First-principles data

With r2SCAN, we obtain for a Ga atom (bonded to 4 O; 3.38 Å from the defect) at an O vacancy holding two H (charge 0; as two H on metals; the missing O was bonded to 1 In, 1 Ga and 1 Zn; nearest metals Zn at 2.1 Å, Ga at 2.2 Å, In at 2.6 Å, Ga at 2.8 Å and Zn at 3.1 Å) in amorphous In-Ga-Zn oxide (In:Ga:Zn = 1:4:1) (remark: not checked against measurements; a learned potential made the glass; with the core hole its sign may differ) an initial-state Ga 1s binding-energy shift (relative to its element's mean in the defect-free film) of 0.47 eV and an initial-state Ga 1s binding-energy shift (relative to the same atom without the defect) of 0.07 eV.

Calculations on solid Pd(C7H5O2)2 (C7H5O2 has SMILES O=c1cccccc1[O-]) (molecular crystal, space group P21/c, 4 formula units per primitive cell) with r²SCAN-D4//rev-vdW-DF2 (remark: the same calculation in rev-vdW-DF2 missed its lab check on differences between like compounds) yield a static sublimation energy (no vibrations) of 155.5 kJ/mol, a sublimation enthalpy at 298 K of 150.6 kJ/mol and a D4 dispersion part of the static sublimation energy of 83.1 kJ/mol.

Calculations on the reaction Ni(iPr-amd)2* → Ni(CH3CH(CH3)NC(CH3)NC(CH3)CH3)(iPr-amd)* + H* on Al/Ni-terminated NiAl(110) precovered with 0.6 iPr-amd per nm² (1.64 nm² cell, iPr-amd: N,N'-diisopropylacetamidinate) with harmonic transition-state theory on r²SCAN+rVV10//rev-vdW-DF2 (remark: the same calculation in rev-vdW-DF2 missed its lab check on clean surfaces' barriers; the layer rearranges into a higher form than its reference, and a lower one may exist; may be too fast, as any rise to the separated fragments isn't counted) yield a log10 of the forward rate constant in s⁻¹ (200 °C) of 0.9, a log10 of the forward rate constant in s⁻¹ (300 °C) of 3.1 and a log10 of the forward rate constant in s⁻¹ (400 °C) of 4.6.

Calculations on a 5-atom cobalt nucleus on the clean monoclinic ZrO<sub>2</sub>(-111) surface (lowest form found, unreacted with the surface) with r²SCAN+rVV10 (remark: this method missed its lab check) yield a binding energy per atom against free atoms (positive if bound) of 3.18 eV and an energy to split into adsorbed clusters of 3 and 2 atoms of 1.51 eV.

With r²SCAN on HSE06 geometries, we obtain for the In-Se pair (InSi–SeSi) in diamond cubic Si (No. 227) (charge 0, spin 1/2, about C3v symmetry, nucleus: Si with 3 Si at 2.34 Å and 1 Se at 2.48 Å, with the most spin, mean of 3 alike) (remark: probably depends on the cell's size) a net spin on the atom (in its Voronoi cell) of 0.123 electrons.

With r2SCAN, we obtain for the Cr interstitial (Cr<sub>i</sub>) in Al<sub>5</sub>Y<sub>3</sub>O<sub>12</sub> garnet (remark: a lower state may be missing) a unpaired electrons (charge +5) of 1, a unpaired electrons (charge +4) of 2, a unpaired electrons (charge +3) of 3, a unpaired electrons (charge +2) of 4, a unpaired electrons (charge +1) of 5 and a local moment on the Cr atom (charge +5, in its PAW sphere) of 1.07 μB.

Calculations on Ti on Hf's site next to a vacancy of O in monoclinic HfO2 (P21/c) (on the O site with 3 Hf neighbours at a mean 2.08 Å, net spin 1 μB at charge +1 and 2 μB at charge 0) with HSE06 (remark: a real capture probably passes through an excited state; the host also self-traps holes; such barriers missed their lab check, and real ones can be far lower) yield a Marcus capture barrier (hole capture at charge 0) of 2.32 eV.

Calculations on the decomposition of surface-bound CH<sub>3</sub>CO to surface-bound CH<sub>3</sub>C and oxygen adatom on Rh(100) with rev-vdW-DF2 (remark: this method missed its lab check) yield an activation barrier from the adsorbed reactant of 0.96 eV.

With PBEsol, we obtain for C atoms randomly occupying interstitial sites in AlTi (No. 123) (5.9 per 100 lattice sites) a density of 3.93 g/cm³ and a volume change from the perfect crystal with as many sites (uncertain by 0.5 points or more) of 2.2 %.

With r²SCAN+rVV10, we obtain for the short-circuited TiN(111)/Pca2_1-Hf<sub>0.5</sub>Zr<sub>0.5</sub>O<sub>2</sub>(001)/TiN(111) heterostructure with each electrode terminated by its Ti plane (8 cation planes thick, ordered alloy, rock-salt TiN strained to fit the film, abrupt single-domain model, polarization counted from cubic fluorite, with 1/2 O removed and 1/2 N added for each outermost cation at its top interface, at the top electrode) (remark: this method missed its lab check; includes any change in the interface's bonding) a change in the electron barrier on polarization switching (pointing away from the electrode minus toward it) of 0.58 eV and an effective screening length of 0.054 Å.

Calculations on an antiparallel bilayer of H-WTe2 on ZrS2 sliding from AbC AcA to AbC BaB stacking (sites lettered from the bottom, anions in capitals, strained to a common lattice) with optB86b-vdW (remark: not checked against measurements) yield a lattice constant of 3.585 Å.

With harmonic transition-state theory on r²SCAN+rVV10//rev-vdW-DF2, we obtain for the reaction Si<sub>2</sub>H<sub>6</sub>* → SiH<sub>3</sub>SiH<sub>2</sub>* + H* on Ni/Si-terminated NiSi(111) precovered with 1.9 (EtCp) per nm² (1.54 nm² cell) (remark: the same calculation in rev-vdW-DF2 missed its lab check on clean surfaces' barriers; any barrier to entering the layer is left out) a log10 of the reaction probability per collision from the gas (300 °C, if the layer doesn't block it) of -0.1.